Calculated properties

Crystal, Symmetry, System, Functional, Remark, a_iso(⁹¹Zr) [MHz]
baddeleyite (zirconium(IV) oxide), -, "carbon interstitial (C_i), charge +3, spin 1/2, about C1 symmetry, nucleus: Zr with 7 O at 2.02 to 2.37 Å, 4.56 Å from the atom with the most spin", DD-PBE0 on HSE06 geometries, this charge is never the stable one; the isotropic part is numerically unsure by about 3 MHz; the isotropic part lacks core polarization, -7.81
HfZrO4, Pc, "Al on Zr's site next to a vacancy of O, polar orthorhombic phase, Hf and Zr in alternate (001) planes, charge +2, spin 1/2, on the O site with 2 Hf and 2 Zr at a mean 2.19 Å, about C1 symmetry, nucleus: Zr with 7 O at 2.04 to 2.51 Å, 2.51 Å from the atom with the most spin", r²SCAN on HSE06 geometries, the isotropic part is numerically unsure by about 3 MHz; the isotropic part lacks core polarization; in a test radical the isotropic part was over 25% off the all-electron value, 4.64